hydroxylated m-HfO2(-111) with 2.3 terminal OH, 2.3 bridging OH and 2.3 H2O per nm², O atom (in C5HF6O2; bonded to C, and to Hf of the surface) of reacted hexafluoroacetylacetone (enol) (split into C5HF6O2 (on Hf) and H (on O)), adsorbed at an areal density of 0.76/nm²
functional: r2SCAN ΔSCF on r2SCAN+rVV10 geometries
remark: not checked against measurements; other products may be lower
ΔE_B(O 1s) vs. O bonded to C in gas-phase Hhfac: -1.91 eV
initial-state part of the O 1s shift (relative to O bonded to C in gaseous Hhfac): -0.63 eV
O 1s final-state (relaxation) shift relative to O bonded to C in gas-phase hfacH: -1.28 eV